Simulation summary

## dimer-reconstructed Si(100)-(2×1) surface with each dimer atom capped by one Br, etch step Br2(g) → Br (held as an anion, near the surface but with no covalent bond to it) + Br (on its neighbour Si and the site's own Si), with the surface's Si-Si (the named bond) parted (the first reaction of Br2 near the Si-Si back bond of (*Si)2SiBr2; once the site has reacted with 1 Br2), cell area 1.18 nm²
HSE06-D3(BJ)//r2SCAN+rVV10 with a ωB97M-V cluster correction results
remark: r2SCAN+rVV10 missed its lab check on barriers; another bond may react more easily; includes the strain of a crowded layer; one ligand starts as a bridge to another atom
activation barrier (from the adsorbed state): 1.64 eV
transition-state energy (relative to the separated reactants): 1.41 eV
reverse barrier: 0.38 eV
overall barrier (largest rise from any state to a later one): 1.64 eV

## low-density a-InGaZnO₄ (ρ = 5.53 g/cm³), O atom (bonded to 1 In, 1 Ga and 1 Zn; 3.21 Å from the defect) at interstitial H (charge +1; as a hydroxyl; nearest metals In at 2.6 Å, In at 2.6 Å, Zn at 2.8 Å, Ga at 3.0 Å and Ga at 3.0 Å)
r²SCAN results
remark: not checked against measurements; a learned potential made the glass; without the cell's charged background, about 0.2 eV higher per unit of positive charge; with the core hole its sign may differ
initial-state O 1s binding-energy shift (relative to its element's mean in the defect-free film): -0.14 eV
initial-state O 1s binding-energy shift (relative to the same atom without the defect): 0.13 eV

## amorphous SiO2 with 4.1 OH per nm², reaction O-H* + MoO2Cl2 → O-MoO2Cl* + HCl at a full inhibitor layer of pyridine (bound by pyridine → pyridine*; 2.1 per nm²), 1.45 nm² cell
optB88-vdW//r2SCAN+rVV10 results
remark: not checked against measurements; one patch of a glass that a learned potential made; the slab has a lower form
transition-state energy (relative to the separated reactants): -0.24 eV
activation barrier (from the adsorbed state): 0.93 eV
reaction energy (from the separated reactants to the adsorbed products): -0.30 eV
reaction energy (from the separated reactants to the separated products): -0.15 eV